## ordered AgPtAl₀.₅Ga₀.₅ (space group Pm, no. 6)
HISS+SOC results
remark: doubtful: it includes the strain energy of another functional's geometry
formation energy referenced to the Pmc21 phases of Ag₄AlGa and Pt₄AlGa: -91.79 meV per atom